Computed values

EAM (force field) predicts that TiW in P2₁/m, monoclinic ((001) in-plane biaxial strain of +0.5%) has an elastic strain energy of 0.896 meV per atom and a mean in-plane stress (negative in compression) of 1.653 GPa.
MACE-MPA-0 (machine-learned potential) predicts that Ni₇Si₄ in P6̄m2, hexagonal ((0001) in-plane biaxial strain of +0.5%) has an elastic strain energy of 0.788 meV per atom and a mean in-plane stress (negative in compression) of 2.167 GPa.
DFT (PBE) predicts that δ-H₃AlO₃ (+2% biaxial strain parallel to (001), zero out-of-plane strain) has an elastic strain energy of 3.220 meV per atom and a mean in-plane stress (negative in compression) of 4.276 GPa.
Tersoff (force field) gives ordered Si₀.₂₅Ge₀.₇₅ in P4̄m2, tetragonal ((001) in-plane biaxial strain of +1.2%) an elastic strain energy of 2.972 meV per atom and a mean in-plane stress (negative in compression) of 1.783 GPa.
PET-MAD-S 1.6 (machine-learned potential) predicts that NbNi₉Al₂ in P4/mmm, tetragonal (-0.75% axial strain in the [100] direction) has an elastic strain energy of 0.354 meV per atom and a uniaxial stress (tension positive) of -1.357 GPa.
DFT-LDA predicts that Bi₃SbTe₆ in R3m, rhombohedral ((0001) in-plane biaxial strain of -2%) has an elastic strain energy of 5.991 meV per atom and a mean in-plane stress (negative in compression) of -1.507 GPa.
GFN1-xTB (tight binding) predicts that ordered Ga₀.₂₅Al₀.₇₅P₀.₂₅Sb₀.₂₅As₀.₅ in Amm2, orthorhombic ((001) in-plane biaxial strain of +2.4%) has an elastic strain energy of 5.618 meV per atom and a mean in-plane stress (negative in compression) of 1.544 GPa.
MACE-MPA-0+D3(BJ) (machine-learned potential) gives TiSn₂S₅Se in P3m1, trigonal (uniaxially strained by +2.25% along [0001], zero transverse strain) an elastic strain energy of 1.140 meV per atom and a uniaxial stress (tension positive) of 0.728 GPa.